DFT results

At the DFT (r2SCAN) level, Sc4TiN4 in I4/m, #87 shows a lattice vibrational free energy at 50 K of 67 meV atom⁻¹, a lattice vibrational free energy at 100 K of 67 meV atom⁻¹, a lattice vibrational free energy at 200 K of 61 meV atom⁻¹, a lattice vibrational free energy at 298 K of 48 meV atom⁻¹, a lattice vibrational free energy at 600 K of -28 meV atom⁻¹ and a lattice vibrational free energy at 1000 K of -185 meV atom⁻¹.